| formula | symmetry | case | method | remark | result |
|---|---|---|---|---|---|
| monoclinic hafnium(IV) oxide | #14 | complex of a Si atom occupying a Hf lattice site and a Mg atom occupying a Hf lattice site ($\mathrm{Si_{Hf}}$–$\mathrm{Mg_{Hf}}$), in its lowest form at each charge | DFT-HSE06 | not checked against measurements | lowest principal elastic dipole moment at charge -2 and E$_{F}$ = E$_{v}$ (positive sign: defect expands the lattice) -9.3 eV; elastic dipole tensor, middle principal component, q = -2, E$_{F}$ at VBM, positive if the defect expands the lattice 0.8 eV; most positive principal value of the elastic dipole tensor for charge state -2, Fermi level pinned at the VBM (positive for an expansive defect) 7.8 eV |
| hydroxylated (0001) surface of hexagonal La$_{2}$O$_{3}$ with 10.0 OH groups per square nanometer | - | band of the bend of OH bonded to two La (mixed with the bend of OH bonded to three La; one mode per cell) at the reacting site after the step O-H* + MoO2Cl2 → O-MoO2Cl* + HCl, 1.2 nm² cell | rev-vdW-DF2 | such values missed their lab check in r2SCAN+rVV10; one of several forms of this termination; the product may have lower forms; less sure, as it couples to atoms that were held | harmonic vibrational frequency 514 cm^-1 |
| SiMe3Cl adsorbed on hydroxylated tetragonal SrTiO3(001), SrO-ended, with 3.3 OH that bridge two Sr and 3.3 lattice OH per nm² | - | coverage 0.83 per nm², intact | r2SCAN+rVV10 | the real surface's reconstruction is left out; the surface is metastable, as it has a lower form; at best metastable, as a reacted form is lower in r2SCAN+rVV10 | net QTAIM charge of the adsorbate -0.02 e; adsorption-induced change in vacuum level, ΔE$_{vac}$ -0.30 eV |
| ruthenium(0001) carrying a quarter monolayer of oxygen in hcp hollows, (2×2) | - | band of the antisymmetric C-H stretch of CH3 bonded to C (the higher in wavenumber of 2 such; one mode per cell) at the reacting site after the step ZnEt2 → ZnEt* + Et*, 1.0 nm² cell | r2SCAN+rVV10 | not checked against measurements; the product may have lower forms | IR intensity per cell from the dynamic dipole normal to the surface 0.0 km/mol |
| baddeleyite (zirconium(IV) oxide) | - | complex of an Y atom occupying a Zr lattice site and a La atom occupying a Zr lattice site ($\mathrm{Y_{Zr}}$–$\mathrm{La_{Zr}}$), charge -1, spin 1/2, about C1 symmetry, nucleus: La with 7 O at 2.26 to 2.45 Å, part of the defect, 2.31 Å from the atom with the most spin | DFT-HSE06 | this charge is never the stable one; the isotropic part lacks core polarization | isotropic hyperfine constant a$_{iso}$ of ¹³⁹La 163 MHz; ¹³⁹La dipolar hyperfine term A$_{dip}$ (A∥ = A$_{iso}$ + 2A_dip) 50.1 MHz |
| cubic boron nitride | - | Co atom occupying a B lattice site ($\mathrm{Co_{B}}$), charge 0, spin 1, about Cs symmetry, nucleus: N with 3 B at 1.51 to 1.55 Å and 1 Co at 1.77 Å, 1.77 Å from the atom with the most spin | PBEsol on HSE06 geometries | - | isotropic part of the nitrogen-14 hyperfine tensor 1.36 MHz; axial part b of the ¹⁴N hyperfine interaction (A∥ = a$_{iso}$ + 2b) -1.52 MHz; atomic spin population (Voronoi partitioning) 0.073 electrons |
| reaction Si2H6* → SiH3SiH2* + H* on Si-terminated IrSi(011) (axes b < a < c) precovered with 2.5 CH2CHCH2 per nm² | - | 1.57 nm² cell | harmonic transition-state theory on optB88-vdW//rev-vdW-DF2 | the same calculation in rev-vdW-DF2 missed its lab check on clean surfaces' barriers; it may split as it lands; the saddle has no imaginary mode on a rigid slab; the saddle is mainly another motion than the bond's breaking | 200 °C forward rate constant, log10(k/s⁻¹) 10.0; 300 °C forward rate constant, log10(k/s⁻¹) 10.2; 400 °C forward rate constant, log10(k/s⁻¹) 10.4 |
| wurtzite Ga$_{0.67}$Sc$_{0.33}$N(0001) thin-film capacitor with its top and bottom Au(111) electrodes shorted together | - | 8 cation planes thick, ordered alloy with zigzag chains of the rarer cation, fcc Au strained to fit the film, abrupt single-domain model, planes counted from the interface that the polarization points away from | r2SCAN+rVV10 | not checked against measurements | out-of-plane polar cation–anion displacement δ$_{z}$ in cation plane 1 0.54 Å; out-of-plane polar cation–anion displacement δ$_{z}$ in cation plane 2 0.56 Å; out-of-plane polar cation–anion displacement δ$_{z}$ in cation plane 3 0.57 Å; out-of-plane polar cation–anion displacement δ$_{z}$ in cation plane 4 0.56 Å; out-of-plane polar cation–anion displacement δ$_{z}$ in cation plane 5 0.56 Å; out-of-plane polar cation–anion displacement δ$_{z}$ in cation plane 6 0.56 Å |
| 3C polytype of SiC (F-43m) with thallium substituting for 3.12% of the silicon at a dopant density of 1.5×10²¹ cm⁻³ | - | regularly spaced neutral dopants, constrained to the pristine r2SCAN cell | DFT-r2SCAN | not checked against measurements | mean linear eigenstrain of the cell 0.616 %; Δa/a per unit doping concentration 4.07 Å³; theoretical strain-induced band-gap shift (dopant lattice strain only) 0.012 eV |
| O$_{3}$ adsorption on SH- and H-covered Ge(100)-2×1, one SH and one H per dimer, all SH on the same side of the row | - | coverage 0.78 per nm², reacted: split into O2 (on Ge) and O (on Ge), 1 O-O bond opened | r2SCAN+rVV10 | not checked against measurements; other products may be lower | reactive adsorption energy from the gas (negative if exothermic) -5.80 eV |
| water-induced Ge–Si bond scission in aqueous Ge(SiH$_{3}$)(OH)$_{2}$-SiH$_{3}$ (a molecular model of SiGe) | - | no further explicit waters, etchant at 1 mol/L, direct path with no adduct | DLPNO-CCSD(T)/CBS//B3LYP-D4 plus ωB97M-V/SMD solvation | this method missed its lab check; the change with temperature is unreliable; ωB97M-V's barriers for Ge and SiGe are far above those from measured etch rates | log10 of the pseudo-first-order Eyring rate constant per bond in s⁻¹ at 80 °C in pure water -16.8; log10 of the pseudo-first-order Eyring rate constant per bond in s⁻¹ at 160 °C in pure water -12.1 |
| cubic molybdenum | #229 | randomly placed Mg atoms on Mo sites, 6.0 per 100 lattice sites, atoms at rest, averaged over directions | r2SCAN + Kubo-Greenwood on PBEsol geometries | - | residual (zero-temperature) resistivity 33.5 μΩ·cm; specific residual resistivity of the defects ρ$_{0}$/c 5.6 μΩ cm per % of sites |